[B3LYP-D4/C-PCM with no outer waters] aqueous [MoOF5]⁻, octahedral, singlet: shortest Mo–F bond length = 1.888 angstrom, longest Mo–F bond distance = 1.995 angstrom, Mo–O_oxo distance = 1.682 angstrom
[B3LYP-D4/C-PCM with no outer waters] [MoOF4(H2O)]- in aqueous media, distorted octahedral, S = 1/2: shortest Mo–F bond length = 1.949 angstrom, longest Mo–F bond distance = 1.955 angstrom, Mo–O_oxo distance = 1.675 angstrom, molybdenum–water bond length = 2.432 angstrom
[B3LYP-D4/C-PCM with no outer waters] [MoF6(H2O)](aq), capped trigonal prismatic, singlet: shortest Mo–F bond length = 1.857 angstrom, longest Mo–F bond distance = 1.869 angstrom, molybdenum–water bond length = 2.244 angstrom
[B3LYP-D4/C-PCM with no outer waters] [MoOF5(OH)]³⁻(aq), pentagonal bipyramidal, doublet: shortest Mo–F bond length = 1.997 angstrom, longest Mo–F bond distance = 2.140 angstrom, Mo–O_oxo distance = 1.793 angstrom, Mo–OH distance = 2.006 angstrom